Computed values

Rh (No. 225), (111) cleavage through a layer of substitutional Os on Rh sites, 4.0 Os atoms/nm² (1 per 4 primitive surface cells), charge-neutral supercell, cleaved between atomic layers 2.19 Å apart
functional: RPBE on rescaled r²SCAN geometries
remark: not checked against measurements; may be of another magnetic state
change in the rigid work of separation per Os atom (from the pure crystal's): 0.51 eV
peak traction (in rigid separation, estimated at r2SCAN's peak opening): 32.5 GPa
relative change in the peak traction (from the pure crystal's, estimated at r2SCAN's peak opening): 8.9 %